When AgMnF3 in No. 221 is calculated with DFT-HSE06, the max. atomic spin moment m_s is 4.642 Bohr magnetons.
When AgAuZnSiS4 in I-4 is calculated with HLE16, the hole conductivity effective mass (directional harmonic mean) is 1.335 mₑ.
We ran SOGGA on Cr2Co3Ir3 in No. 69 (uniaxial strain ε = +2.25% along [100]) (remark: doubtful) and found that its electronic density of states near the Fermi level (within about 0.2 eV) is 0.988 states/eV per atom, its spin polarization near E_F is 31.89 % and its max. atomic spin moment m_s is 1.654 Bohr magnetons.
When CrAu3 in No. 221 (+2% biaxial strain in (001), no Poisson relaxation) is calculated with DFT-PBEsol, the orbital magnetic moment μ_L of the most magnetic species is -0.036 Bohr magnetons, the total energy per atom referenced to zero strain is 12.15 meV per atom and the half-trace of the in-plane stress tensor (compression negative) is 5.784 GPa.
We ran TM on Mg3Be3Se5Te in P3m1 and found that its effective mass of electrons is 0.39 mₑ.
We ran HSE06+D3 on C3ClBrTe3 in P21/c (at 4 GPa) and found that its theoretical direct gap E_g,dir is 1.680 eV.
When ZrMo6P4 in No. 187 is calculated with SevenNet-0 (machine-learned potential), the min. optical phonon freq. at Γ (imag. as negative) is 53.46 cm^-1.
When C2HgN2O2 in C2/m is calculated with DD-PBE0, the theoretical direct gap E_g,dir is 5.317 eV.
We ran LDA (VWN) on Ag9InSn2 in P-6m2 and found that its theoretical energy band gap is 0.00 eV.
We ran r²SCAN+rVV10 on Ba2SrFe3O9 in P-3m1 and found that its electronic density of states near the Fermi level (within about 0.4 eV) is 0.158 states/eV per atom, its spin polarization near E_F is 31.19 % and its max. atomic spin moment m_s is 3.402 Bohr magnetons.
We ran HSE06+BSE on LuAlO3 (LuAP) in No. 160 and found that its median energy of optical excitations is 8.661 eV.
When KNaSrCaI6 in No. 146 is calculated with DFT-HSE06, the theoretical direct gap E_g,dir is 4.956 eV.
We ran DFT (LDA) on MoPt3S8 in No. 12 and found that its electronic density of states near the Fermi level (within about 0.4 eV) is 0.323 states/eV per atom.
We ran DFT (LDA) on MoRuCoAl in No. 47 and found that its magnetocrystalline anisotropy energy E_MCA (positive favors an easy axis) is 0.060 meV per atom, its magnetocrystalline anisotropy energy density (positive for an easy axis) is 0.742 MJ/m³, its orbital magnetic moment μ_L of the most magnetic species is 0.053 Bohr magnetons, its isotropic Poisson ratio (VRH) is 0.360, its polycrystalline longitudinal sound velocity is 6.249 km/s and its aggregate shear-wave velocity V_S is 2.919 km/s.
When Ba2FePbO6 in No. 225 (at 12 GPa) is calculated with DFT-r2SCAN (remark: not the ground state), the atomic volume is 12.9 A^3/atom.
When RuPt in No. 221 is calculated with optB88-vdW, the atomic volume is 15.2 A^3/atom.
We ran DFT-PBEsol on AgTlRuF6 in No. 216 (remark: doubtful: the average over energy may be far from the value at the Fermi level itself, and can even change the other way) and found that its electronic density of states near the Fermi level (within about 0.2 eV) is 0.796 states/eV per atom.
When C9F5N in No. 2 is calculated with HSE06+D3, the theoretical direct gap E_g,dir is 3.832 eV.
When Mo2Pt2Se5Te3 in No. 6 is calculated with rev-vdW-DF2, the theoretical energy band gap is 0.00 eV.
We ran DFT-HSE06 on Si2CP4 in Aea2 (+3.6% shear strain between [010] and [100]) and found that its theoretical direct gap E_g,dir is 1.240 eV, its total energy per atom referenced to zero strain is 0.639 meV per atom and its stress in shear is 0.275 GPa.
We ran DFT-PBEsol on MoInO4 in No. 65 and found that its Debye temperature (elastic) is 516.6 K.
We ran DFT-r2SCAN on Ti4Co3IrSb4 in P-43m and found that its E_f is -0.73 eV/atom.
We ran PET-MAD-S 1.6 (machine-learned potential) on Zn2SnGeN4 in No. 31 (+1.5% isotropic strain within the (010) plane) and found that its total energy per atom referenced to zero strain is 5.586 meV per atom and its half-trace of the in-plane stress tensor (compression negative) is 4.731 GPa.
When SrMoPO2 in No. 123 is calculated with DFT-r2SCAN, the atomic volume is 15.7 A^3/atom.
We ran DFT-PBEsol on Zr2FeAs2 in No. 194 and found that its E_f is -0.93 eV/atom.
We ran vdW-DF-cx on VRuCu2 in P4/mmm (remark: doubtful: it includes the strain energy of another functional's geometry) and found that its E_f is 0.02 eV/atom.
We ran PBEsol+DMFT on CuAu-type NbIr and found that its largest screened d-shell local moment in the paramagnetic phase is 0.076 Bohr magnetons, its max. d-shell μ_inst is 1.715 Bohr magnetons and its quasiparticle mass renormalization is 1.073.
When NiAgAs in F-43m is calculated with PET-OMat-S (machine-learned potential), the E_f is 0.07 eV/atom.
When a nanosheet of GeSb2Te4 (GST124) (+2% uniaxial strain along the shortest lattice vector, other dimensions fixed) is calculated with DFT (LDA) (remark: doubtful: the gap is so narrow that the bands may be inverted), the effective mass of electrons is 0.10 mₑ.
When MoRu in No. 221 is calculated with DFT (LDA), the electronic density of states near the Fermi level (within about 0.2 eV) is 2.111 states/eV per atom, the mean Fermi speed is 3.343 10⁵ m/s and the max. atomic spin moment m_s is 0.000 Bohr magnetons.
When Mg3In2P4 in No. 15 (at 6 GPa) is calculated with DFT-PBEsol, the effective mass of electrons is 0.36 mₑ.
When CuH in P63mc (-1.2% biaxial strain in the (0001) plane) is calculated with DFT (LDA), the hole conductivity effective mass (directional harmonic mean) is 0.443 mₑ, the total energy per atom referenced to zero strain is 1.121 meV per atom and the half-trace of the in-plane stress tensor (compression negative) is -1.902 GPa.